DFT results

| crystal | system | method | remark | sublimation entropy ΔS_sub at 298 K and 1 bar [J/(mol K)] |
|---|---|---|---|---|
| sublimation Al2(C11H23NO3)2(Me)2(s) → Al2(C11H23NO3)2(Me)2(g) (C11H23NO3 has SMILES COCCN(CC(C)(C)[O-])CC(C)(C)[O-]) | molecular crystal, space group P-1, 1 formula unit per primitive cell | rev-vdW-DF2 | this method missed its lab check on differences between like compounds; probably too high, as the crystal has no thermal expansion or disorder | 302 |
| solid C7H16BN (SMILES [BH3-][N+]12CCC(CC1)CC2) | molecular crystal, space group P213, 4 formula units per primitive cell | rev-vdW-DF2 | this method missed its lab check on differences between like compounds; probably too high, as the crystal has no thermal expansion or disorder | 181 |
| the sublimation Ga2(C6H14NO)2(Me)4(s) → Ga2(C6H14NO)2(Me)4(g) (C6H14NO has SMILES CC(C)N([O-])C(C)C) | molecular crystal, space group P-1, 1 formula unit per primitive cell, hypothetical packing copied from the Al analogue | rev-vdW-DF2 | this method missed its lab check on differences between like compounds; probably too high, as the crystal has no thermal expansion or disorder | 244 |
| the sublimation Ti2(thd)2(OiPr)6(s) → Ti2(thd)2(OiPr)6(g) | molecular crystal, space group P-1, 1 formula unit per primitive cell, hypothetical packing copied from the Hf analogue, an ordered model of a disordered crystal | rev-vdW-DF2 | this method missed its lab check on differences between like compounds; probably too high, as the crystal has no thermal expansion or disorder; a very soft mode may overstate the entropy and pressure | 306 |